First-principles data

At the PBE0-D3(BJ)//ωB97X-D3(BJ) level, the gas-phase ion-pair formation e⁻ + MgCl(OMe) → MgCl⁻ + OCH3⁺ (rearranged) + e⁻ (remark: not checked against measurements) shows a 0 K thermochemical threshold energy of 9.59 eV.
According to PBE0-D3(BJ)/SMD//B3LYP-D4, the aqueous cleavage of the Si-Si bond of Si(SiH3)2(OH)-SiH3 (a cluster model of silicon) by water (helped by H3PO4) (3 further explicit waters, etchant at 1 mol/L, direct path with no adduct) (remark: this method missed its lab check) has a Gibbs energy at 25 °C of the activated complex (forming Si···O, breaking Si···Si, transfer of 3 H) minus that of the isolated reactants of 120.1 kJ/mol and a free energy of the product complex with respect to the isolated reactants at 25 °C of -46.7 kJ/mol.
According to rev-vdW-DF2, SiF₂I₂/IrSi(011), Si-terminated, axes b < a < c (remark: this method missed its lab check) has a ΔE_ads (negative for stable adsorption) of -0.62 eV and an E_form using HF, SiH₄, HI and H₂ gases as references of -4.38 eV.
According to RPBE at r²SCAN's lattice, an interstitial hydrogen atom in zinc-blende GaAs (F-43m) (q = +1, C3v) has a defect bond length d_H-As from a single-k-point calculation in the 64-site supercell of 1.550 Å.
According to ωB97X-D3(BJ), gaseous CHF2⁺ (singlet, cation of: difluoromethyl radical) has a harmonic vibrational frequency of mode 1 of 6 (ascending order) of 672 1/cm, a harmonic vibrational frequency of mode 2 of 6 (ascending order) of 1092 1/cm, a harmonic vibrational frequency of mode 3 of 6 (ascending order) of 1318 1/cm, a harmonic vibrational frequency of mode 4 of 6 (ascending order) of 1408 1/cm, a harmonic vibrational frequency of mode 5 of 6 (ascending order) of 1664 1/cm and a harmonic vibrational frequency of mode 6 of 6 (ascending order) of 3155 1/cm.
At the LAK on r²SCAN geometries level, an O atom (bonded to 4 In at 2.10 to 2.40 Å) in a-InGaZnO (In:Ga:Zn = 4:1:1) (defect-free quenched configuration #3) (remark: such values missed their lab check; a learned potential made the glass; the sign means little, as η is near 1) shows an oxygen-17 quadrupolar coupling C_Q of -2.82 MHz.
According to transition-state theory on ωB97M-V//PBE0-D3(BJ), the gas-phase reaction ZnCp2 + H2O → ZnCp(OH) + CpH (remark: not checked against measurements; the barrier from the reactants' complex may be much higher) has a log10(k′/s⁻¹), with k′ the pseudo-first-order rate constant at 100 Pa co-reactant and 200 °C of -1.3, a log10(k′/s⁻¹), with k′ the pseudo-first-order rate constant at 100 Pa co-reactant and 300 °C of -0.7 and a log10(k′/s⁻¹), with k′ the pseudo-first-order rate constant at 100 Pa co-reactant and 400 °C of -0.3.
At the GGA-PBEsol level, AlN (wurtzite), Mg content 16.7% and Ti content 16.7% of cation sites ((0001) layer biaxially strained by +3%, one Al₃₂Mg₈Ti₈N₄₈ quasirandom cell, no configurational averaging) (remark: not checked against measurements) shows a static relative permittivity ε_r normal to c at constant strain of 10.52 and a low-frequency dielectric constant for E ∥ c, clamped cell of 15.17.
At the GGA-PBEsol level, post-perovskite NaIrO₃ (r2SCAN-optimized geometry with lattice parameters a < c < b) shows a ⟨v_F⟩ of 2.89 ×10⁵ m/s.
According to r²SCAN-D4//ωB97X-D3(BJ), the reaction Rh(CH₂CHCH₂)₃(g) + SiH₂Cl₂(g) → Rh(CH₂CHCH₂)₂(SiHCl₂)(g) + CH₃CHCH₂(g) (remark: not checked against measurements) has an activation enthalpy at 298 K relative to the separated reactants on the singlet surface of 27.0 kJ/mol.
According to r²SCAN+rVV10, antipolar orthorhombic (Pbca) HfO2 with La on 3.12% of the cation sites and Ta on 3.12% of the cation sites (stress-free, one quasi-random Hf30LaTaO64 cell) (remark: not checked against measurements) has a shortest axis of the pseudocubic unit cell of 5.010 Å, a pseudocubic lattice parameter b_pc, with a_pc ≤ b_pc ≤ c_pc of 5.064 Å and a longest pseudocubic lattice parameter of 5.230 Å.
According to transition-state theory on HSE06-D3(BJ)//r²SCAN+rVV10, bis(tert-butylimido)bis(dimethylamido)molybdenum adsorbed on methylated a-SiO₂ slab modeling SiOCH, bearing 2.8 Si-CH₃ groups and 1.4 OH groups per nm² (1.45 nm² periodic slab, gas held at 10 Pa) (remark: not checked against measurements; one patch of a glass that a learned potential made; the slab may have a lower form) has a log10 of the equilibrium fractional coverage by the intact molecule at 250 °C, ignoring reactions of -5.9.
At the B3LYP-D4/C-PCM level, the third intermediate in the aqueous cleavage of the Ge-Ge bond of Ge(GeH3)F2-GeH3 (a cluster model of germanium) by F⁻ (3 further explicit waters, etchant at 1 mol/L, associative path; at this point: with the bond broken and a new group on the center) shows a Ge–Ge(leaving group) distance of 4.465 Å, a new Ge–O bond length of 2.087 Å and an angle between the newly formed bond and the leaving-group bond of 44 deg.
According to HSE06 on r²SCAN+rVV10 geometries, antipolar orthorhombic HfO₂ (space group Pbca) in which aluminum and germanium substitute for 12.5% and 6.25% of the cations, respectively, and 3.12% of the oxygen sites are left empty to compensate (no applied stress, one SQS realization with cell contents Hf₂₆Al₄Ge₂O₆₂) (remark: not checked against measurements; the polar phase is strongly distorted) has a shift of the highest occupied level from its position in the polar Pca2_1 phase, using anion alignment of 0.04 eV and a lowest unoccupied level relative to that of the polar Pca21 phase, aligned at the anions of 0.35 eV.
At the rev-vdW-DF2 level, HfCp2Cl2 adsorbed on Ru(0001), with a quarter layer of O in hcp hollows (2×2) (adsorbed as the whole molecule, 0.99 per square nanometre) (remark: not checked against measurements) shows a binding energy to the surface (negative if bound) of -1.96 eV.
According to r²SCAN+rVV10, Sn(NMe2)4 adsorbed on bare Co(0001) (coverage 0.68 per nm², reacted: split into SnC6H18N3 (on Co) and C2H6N (on Co), 1 Sn-N bond opened) (remark: this method missed its lab check; other products may be lower) has a reaction energy for chemisorption from the gas, with reaction at the surface (negative = exothermic) of -4.00 eV.
At the scalar-relativistic PBE0 level, an isolated pair of neutral P and Bi atoms (lowest electronic state found, head-on collision, by centre-of-mass energy) (remark: not checked against measurements; lacks spin-orbit coupling, which matters here) shows a distance of closest approach at 1 eV of 1.828 Å, a distance of closest approach at 3 eV of 1.757 Å, a distance of closest approach at 10 eV of 1.607 Å, a distance of closest approach at 30 eV of 1.393 Å and a distance of closest approach at 100 eV of 1.103 Å.
At the LAK + Boltzmann transport level, CsCl-structure NiAl(111) (Al-terminated) with one Cl_ads per cell (periodic surface cell of 128 Å²) (remark: the same calculation in r2SCAN missed its lab check on pure metals) shows a degree of diffuse electron scattering, 1 - p (0 when purely specular) of 0.741, an excess resistivity × film thickness per surface, thick-film limit of 11.75 μΩ cm nm, a diffuse scattering cross-section per defect, σ_diff of -4.8 Å² and an excess ρ·t over the clean surface for a normalized defect density of 1 nm⁻² of -0.77 μΩ cm nm.
At the PBEsol + dilute-defect thermodynamics level, interstitial Rh in RhAl (Pm-3m) (Rh-Rh dumbbell on Rh's site, oriented about ⟨101⟩) (remark: not checked against measurements) shows an apparent defect formation energy at 300 °C, stoichiometric composition of 7.17 eV, an effective defect formation energy E_f,eff from the local Arrhenius slope of concentration at 300 °C, off-stoichiometric with 0.2 at.% excess Al of 8.10 eV and an effective defect formation energy E_f,eff from the local Arrhenius slope of concentration at 300 °C, off-stoichiometric with 0.2 at.% excess Rh of 6.21 eV.
According to PBE0-D3(BJ)//ωB97X-D3(BJ), the reaction Hf(O)H₂(g) + e⁻ → HfH₂⁻(g) + O(g) (remark: not checked against measurements) has a 0 K thermochemical threshold energy of 7.19 eV.
At the r²SCAN+rVV10 level, an unsupported w-GaN(0001) film (P6_3mc, 3 cation layers) (2×2 supercell, 3 OH⁻ adsorbed on the positive surface and as many H⁺ on the negative surface per 35 Å² cell) (remark: not checked against measurements; sensitive to the arrangement of H; the k-mesh can miss a band edge) shows an ionization potential E_vac − E_VBM at the positively polarized surface of 6.87 eV, an ionization energy of the negative polar surface of 4.45 eV, an EA (positive polar face) of 4.43 eV, a depth of the conduction band minimum below the vacuum level of the negative polar face of 2.01 eV and a theoretical band gap (counting any surface states) of 2.44 eV.
According to r²SCAN, substitutional nitrogen complexed with substitutional silicon in diamond-cubic Ge (spin-polarized, total moment 1 μB at charge state 0 and 0 μB at charge state -1) (remark: this method missed its lab check) has an acceptor ionization energy (0/-1) of 0.13 eV and an E_c − ε(0/-1) of 0.31 eV.
According to PBEsol on r²SCAN+rVV10 geometries, a free-standing (111) film of 5 cation layers cut from monoclinic (P21/c) HfO2 (with 3 H2O taken up on each face per 49 Å² cell) (remark: not checked against measurements) has a formation energy relative to monoclinic P21/c bulk and gas-phase H₂O at 0 K of -8.4 meV per cation.
At the LAK on r²SCAN geometries level, an In atom (bonded to 6 O; 2.53 Å from the defect) at an O vacancy holding two H (charge +2; as one H on metal and a hydroxyl; the missing O was bonded to 4 In; nearest metals In at 2.0 Å, In at 2.1 Å, In at 2.7 Å, In at 2.8 Å and In at 3.8 Å) in amorphous In2O3 (remark: such values missed their lab check, which had only other elements; a learned potential made the glass) shows a C_Q(¹¹⁵In) of 211 MHz.